| Compound | Space group | Case | Theory | Result | lab value |
|---|---|---|---|---|---|
| Hf3 N4 Zr1 | Cmmm | - | r2SCAN | density 12.10 g/cm³; mean distance to the nearest neighbour 2.253 Å; lattice constant a 6.429 Å; lattice constant b 9.080 Å; lattice constant c 3.210 Å; mean distance from the Zr site to its 6 nearest neighbours 2.306 Å | - |
| rutile tin dioxide | P42/mnm | under uniaxial strain of +3.6% in the [001] direction, other dimensions fixed | QSGW | calculated smallest direct gap 3.280 eV | SnO2 (P42/mnm): band gap 3.7 eV (n-type) |